Calculated properties

formula	system	method	remark	result
Si(100)-(2×1) with Cl-Si-Si-Cl surface dimers (one Cl per dimer atom)	reaction Cl* + SiHCl3 → H* + SiCl4, 1.18 nm² cell	r2SCAN+rVV10	this method missed its lab check on barriers	reaction barrier from the adsorbed state 1.94 eV; E_TS − E(separated reactants) 1.68 eV
Si0.5Ge0.5(001)-2×1 with co-adsorbed H on surrounding sites	reaction Ge2H6(g) → GeH3* + GeH3* (dissociative adsorption) at the two atoms of one dimer (bare Si and bare Si), 2.46 nm² cell	RPBE//r2SCAN+rVV10	r2SCAN+rVV10 missed its lab check on barriers; a lower path may exist; one random arrangement of the alloy	energy barrier measured from the adsorbed state 0.72 eV; saddle-point energy relative to the separated reactants 0.96 eV; ΔE‡_rev 2.76 eV; energetic span of the reaction path (largest rise from any state to a later one) 0.96 eV
step-and-terrace 4H-SiC(0001) surface, H-covered, with a step height of one bilayer	reaction H* + H* → H2(g) (recombinative desorption) at an atom of a step's edge and a top atom bonded to it (C-H and Si-H), 2.62 nm² cell	rev-vdW-DF2//r2SCAN+rVV10	r2SCAN+rVV10 missed its lab check on barriers	ΔE‡ 3.33 eV; barrier for the back reaction of the adsorbed products 0.57 eV
amorphous Si3N4 film surface with NH2 and NH site densities of 4.3 and 4.3 nm⁻², respectively	reaction N-[C6H12BO2]* + MoCl5 → N-MoCl4* + [C6H12BO2]Cl at a full inhibitor layer of pinacolborane (bound by HBpin + H* → BC6H12O2* + H2; 1.7 per nm²), 1.16 nm² cell	HSE06-D3(BJ)//r2SCAN+rVV10	not checked against measurements; its edge-sharing tetrahedra may be unusually reactive; its electronic state is in doubt; one patch of a glass that a learned potential made; the slab has a lower form	reaction barrier from the adsorbed state 2.03 eV
a-Al2O3 slab with 7.2 surface OH per nm²	reaction C6H4N3* + H* → benzotriazole at a full inhibitor layer of benzotriazole (bound by benzotriazole + OH* → C6H4N3* + H2O; 3.6 per nm²), 1.11 nm² cell	rev-vdW-DF2//r2SCAN+rVV10	r2SCAN+rVV10 missed its lab check on layers' densities and losses; one patch of a glass that a learned potential made; other bonds change too; the slab has a lower form	energy barrier to reaction 0.05 eV; largest barrier from a minimum on the path itself 0.10 eV; E_rxn, adsorbed final state -0.19 eV; ΔE_rxn to the separated products 1.26 eV; desorption energy of the gaseous by-product 1.45 eV
bare copper(111)	reaction Si2Cl6 → Si2Cl5* + Cl*, 0.88 nm² cell	r2SCAN+rVV10	this method missed its lab check on barriers; a lower, reacted state exists	reaction barrier from the adsorbed state 0.67 eV
W(110) with 0.9 Cl/nm² on the terrace	etch step *W + *Cl → WCl(g) (the W is an adatom, and takes Cl from the terrace), 1.13 nm² cell	RPBE//r2SCAN+rVV10	not checked against measurements; a higher saddle may lie on the way	kinetic barrier 0.48 eV; E_TS − E_products(ads) 0.29 eV
clean AlAs(110)	reaction In(CH3)3(g) → In(CH3)2* + CH3* (dissociative adsorption; In(CH3)2 goes to the As atom and CH3 to the Al atom) at two bonded surface atoms (bare Al and bare As), 1.36 nm² cell	r2SCAN+rVV10	this method missed its lab check on barriers; a lower path may exist; no saddle was found	reaction barrier referenced to the starting point of the path 0.00 eV
TiN (100), bare	reaction AlHMe2 → AlMe2* + H* (AlHMe2 = hydridodimethylaluminium), 1.16 nm² cell	r2SCAN+rVV10	this method missed its lab check on barriers	reaction barrier from the adsorbed state 1.86 eV; E_TS − E(separated reactants) -0.72 eV
α-cristobalite SiO2(101) with 4.9 single silanols per nm²	reaction O-H* + Hf(OMe)4 → O-Hf(OMe)3* + MeOH (first ligand exchange), 1.63 nm² cell	ωB97M-V//r2SCAN+rVV10	r2SCAN+rVV10 missed its lab check on barriers	energy barrier measured from the adsorbed state 0.02 eV; saddle-point energy relative to the separated reactants -1.35 eV; barrier for the back reaction of the adsorbed products 0.69 eV; max(E_j − E_i) over all states i and later states j of the reaction path, including the desorbed state 0.87 eV
hydrogenated a-SiCN containing 39 atom % H (Si36N22C28H54 supercell)	reaction Si-C + HBr → Si-Br + H-C of one molecule with one Si-C bond, at the bond with the lowest transition state found	r2SCAN on r2SCAN+rVV10 geometries	barely checked against measurements; the glass is a bond-switching model; probably about 0.2 eV too low, to judge by coupled cluster on molecules; the molecule may have easier ways to react	activation energy relative to the molecule's lowest-energy state next to the bond 0.34 eV
bare Ru(0001)	reaction SiMe2(nBu)(NMe2) → SiMe2(nBu)* + NMe2* (SiMe2(nBu)(NMe2) = butyl(dimethylamino)dimethylsilane), 1.01 nm² cell	optB88-vdW//r2SCAN+rVV10	r2SCAN+rVV10 missed its lab check on barriers; a lower path may exist; crowded by its periodic images	reaction barrier from the adsorbed state 1.18 eV; E_TS − E(separated reactants) -0.34 eV